one Zr adatom at the A step of Cu(111), the step with a square microfacet / r2SCAN+rVV10 (remark: this method missed its lab check on barriers; the adatom is metastable, as it's lower once it enters or rearranges the surface; a lower route may have been missed) / push-out barrier for step descent, from the upper edge 0.305 eV